Q: What does transition-state theory on r2SCAN+rVV10 give for the reaction RuCp2 → C10H9Ru* + H* (by C-H scission; RuCp2 = bis(cyclopentadienyl)ruthenium) at a full inhibitor layer of aniline (bound by aniline → C6H6N* + ½ H2; 1.9 per nm²) on clean (0001) surface of ruthenium (in-plane cell area 1.57 nm², pressure of the gas 10 Pa) (remark: not checked against measurements; assumes that the H is carried off; with estimated vibrations)?
A: The log10 of the net rate per site in s⁻¹ at 150 °C, for this reaction in the absence of competing ones is 4.2, the log10 of the net rate per site in s⁻¹ at 250 °C, for this reaction in the absence of competing ones is 4.2 and the log10 of the net rate per site in s⁻¹ at 350 °C, for this reaction in the absence of competing ones is 4.1.